{"formula": "B1 MgO", "case": "substitutional Al impurity at the Mg site paired with a substitutional Sc impurity at the Mg site, charge +1, spin 1/2, about C2v symmetry, nucleus: O with 1 Al at 1.96 Å and 5 Mg at 2.10 to 2.23 Å, 4.62 Å from the atom with the most spin, mean of 2 alike", "xc": "DFT-HSE06", "¹⁷O principal hyperfine coupling constant (smallest in magnitude) [MHz]": -5.97, "oxygen-17 hyperfine interaction tensor eigenvalue with the middle absolute value [MHz]": -5.98, "principal component of A(¹⁷O) with the largest absolute value [MHz]": -6.70, "core-polarisation term of the isotropic ¹⁷O HFCC [MHz]": -0.02}
{"formula": "GaInO4Zn", "sg": "P2/m, monoclinic", "case": "N in an interstitial position, Ga and Zn ordered in rows, charge 0, spin 1/2, about Cs symmetry, nucleus: O with 2 Ga at 1.94 to 2.00 Å and 2 Zn at 1.96 Å, 2.59 Å from the atom with the most spin", "xc": "DFT-HSE06", "¹⁷O principal hyperfine coupling constant (smallest in magnitude) [MHz]": 1.25, "oxygen-17 hyperfine interaction tensor eigenvalue with the middle absolute value [MHz]": 4.13, "principal component of A(¹⁷O) with the largest absolute value [MHz]": 5.10, "core-polarisation term of the isotropic ¹⁷O HFCC [MHz]": 0.36}
{"formula": "rutile TiO2", "sg": "P42/mnm", "case": "Pd on Ti's site, charge -1, spin 1/2, about D2h symmetry, nucleus: O with 2 Ti at 1.88 to 1.97 Å and 1 Pd at 2.02 Å, 2.02 Å from the atom with the most spin, mean of 4 alike", "xc": "DFT-HSE06", "¹⁷O principal hyperfine coupling constant (smallest in magnitude) [MHz]": -13.7, "oxygen-17 hyperfine interaction tensor eigenvalue with the middle absolute value [MHz]": -14.0, "principal component of A(¹⁷O) with the largest absolute value [MHz]": -19.8, "core-polarisation term of the isotropic ¹⁷O HFCC [MHz]": 0.80}
{"formula": "HfSiO4", "sg": "I41/amd", "case": "F on O's site next to Si on Hf's site, charge +2, spin 1/2, about C1 symmetry, nucleus: O with 1 Si at 1.64 Å and 2 Hf at 2.15 to 2.23 Å, 2.55 Å from the atom with the most spin", "xc": "DFT-HSE06", "¹⁷O principal hyperfine coupling constant (smallest in magnitude) [MHz]": 0.40, "oxygen-17 hyperfine interaction tensor eigenvalue with the middle absolute value [MHz]": 0.94, "principal component of A(¹⁷O) with the largest absolute value [MHz]": -48.9, "core-polarisation term of the isotropic ¹⁷O HFCC [MHz]": 13.7}
{"formula": "cubic diamond (C)", "case": "substitutional O paired with a lattice vacancy, charge +1, spin 1/2, about Cs symmetry, nucleus: O with 3 C at 1.54 Å, part of the defect, 2.75 Å from the atom with the most spin", "xc": "DFT-HSE06", "remark": "may be spin-contaminated", "¹⁷O principal hyperfine coupling constant (smallest in magnitude) [MHz]": -1.09, "oxygen-17 hyperfine interaction tensor eigenvalue with the middle absolute value [MHz]": 1.84, "principal component of A(¹⁷O) with the largest absolute value [MHz]": -4.32, "core-polarisation term of the isotropic ¹⁷O HFCC [MHz]": 0.61}
{"formula": "α-Al2O3", "sg": "R-3c", "case": "Ir on Al's site, charge -1, spin 1/2, about C1 symmetry, nucleus: O with 3 Al at 1.83 to 2.00 Å and 1 Ir at 2.08 Å, 2.08 Å from the atom with the most spin", "xc": "DFT-HSE06", "¹⁷O principal hyperfine coupling constant (smallest in magnitude) [MHz]": -6.03, "oxygen-17 hyperfine interaction tensor eigenvalue with the middle absolute value [MHz]": -6.23, "principal component of A(¹⁷O) with the largest absolute value [MHz]": -12.0, "core-polarisation term of the isotropic ¹⁷O HFCC [MHz]": 0.73}
{"formula": "monoclinic HfO2", "case": "substitutional Lu impurity at the Hf site, charge 0, spin 1/2, about C1 symmetry, nucleus: O with 2 Hf at 2.01 to 2.03 Å and 1 Lu at 2.24 Å, 2.85 Å from the atom with the most spin", "xc": "DFT-HSE06", "remark": "a lower, rearranged state exists", "¹⁷O principal hyperfine coupling constant (smallest in magnitude) [MHz]": 1.35, "oxygen-17 hyperfine interaction tensor eigenvalue with the middle absolute value [MHz]": 1.57, "principal component of A(¹⁷O) with the largest absolute value [MHz]": -11.1, "core-polarisation term of the isotropic ¹⁷O HFCC [MHz]": 3.39}
{"formula": "m-O2Zr", "case": "substitutional Te impurity at the O site, charge +1, spin 1/2, on the O site with 3 Zr at a mean 2.09 Å, about C1 symmetry, nucleus: O with 3 Zr at 2.05 to 2.18 Å, 3.24 Å from the atom with the most spin", "xc": "DFT-HSE06", "remark": "this charge is never the stable one", "¹⁷O principal hyperfine coupling constant (smallest in magnitude) [MHz]": -2.98, "oxygen-17 hyperfine interaction tensor eigenvalue with the middle absolute value [MHz]": -3.22, "principal component of A(¹⁷O) with the largest absolute value [MHz]": -11.0, "core-polarisation term of the isotropic ¹⁷O HFCC [MHz]": 1.92}
{"formula": "cubic O3Y2", "sg": "Ia-3, cubic", "case": "substitutional F impurity at the O site paired with H in an interstitial position, charge -1, spin 1/2, about C1 symmetry, nucleus: O with 4 Y at 2.22 to 2.28 Å, 4.02 Å from the atom with the most spin", "xc": "DFT-HSE06", "¹⁷O principal hyperfine coupling constant (smallest in magnitude) [MHz]": -11.6, "oxygen-17 hyperfine interaction tensor eigenvalue with the middle absolute value [MHz]": -12.0, "principal component of A(¹⁷O) with the largest absolute value [MHz]": -22.3, "core-polarisation term of the isotropic ¹⁷O HFCC [MHz]": 2.19}
{"formula": "O4SiZr", "sg": "I41/amd, tetragonal", "case": "missing Si atom, charge 0, spin 1, about C1 symmetry, nucleus: O with 2 Zr at 1.97 Å, 2.44 Å from the atom with the most spin", "xc": "DFT-HSE06", "remark": "a lower, rearranged state exists; the state is in doubt", "¹⁷O principal hyperfine coupling constant (smallest in magnitude) [MHz]": -1.45, "oxygen-17 hyperfine interaction tensor eigenvalue with the middle absolute value [MHz]": -1.90, "principal component of A(¹⁷O) with the largest absolute value [MHz]": -11.5, "core-polarisation term of the isotropic ¹⁷O HFCC [MHz]": 2.65}
{"formula": "sinoite (N2OSi2)", "case": "substitutional Cr impurity at the Si site, charge -1, spin 3/2, about C1 symmetry, nucleus: O with 1 Si at 1.59 Å and 1 Cr at 1.84 Å, 1.84 Å from the atom with the most spin", "xc": "DFT-HSE06", "¹⁷O principal hyperfine coupling constant (smallest in magnitude) [MHz]": 0.99, "oxygen-17 hyperfine interaction tensor eigenvalue with the middle absolute value [MHz]": 3.50, "principal component of A(¹⁷O) with the largest absolute value [MHz]": -6.11, "core-polarisation term of the isotropic ¹⁷O HFCC [MHz]": 1.72}
{"formula": "alpha-quartz O2Si", "case": "substitutional Zr impurity at the Si site paired with Li in an interstitial position, charge 0, spin 1/2, about C2 symmetry, nucleus: O with 2 Si at 1.61 Å, 3.39 Å from the atom with the most spin, mean of 2 alike", "xc": "DFT-HSE06", "¹⁷O principal hyperfine coupling constant (smallest in magnitude) [MHz]": -17.1, "oxygen-17 hyperfine interaction tensor eigenvalue with the middle absolute value [MHz]": -17.1, "principal component of A(¹⁷O) with the largest absolute value [MHz]": -20.2, "core-polarisation term of the isotropic ¹⁷O HFCC [MHz]": 0.32}